Task: estimate the r2SCAN+D3(BJ)-ATM result for Sc2AlF9 (P-3m1) (biaxial ε∥ = -2.4%, (0001) plane).
Answer: volume 14.3 Å³ per atom

Q: What does PBEsol give for Mg4S2SeTe (I-42m)?
A: The elastic constant C33 is 56.34 GPa, the elastic constant C44 is 21.95 GPa, the Poisson's ratio (Hill average) is 0.358, the longitudinal speed of sound in a polycrystal is 4.824 km/s, the transverse speed of sound in a polycrystal is 2.265 km/s and the elastic Debye temperature is 256.8 K.

Q: What does AM05 give for SrRuSn3 (I4mm)?
A: The density of states within about 0.2 eV of the Fermi level is 0.704 states/eV per atom.

Q: What does PET-MAD-S 1.6 (machine-learned potential) give for KIF2 (P63/mmc) (biaxial ε∥ = +3%, (10-10) plane) (remark: without LO-TO splitting)?
A: The highest zone-center phonon frequency is 470 cm⁻¹.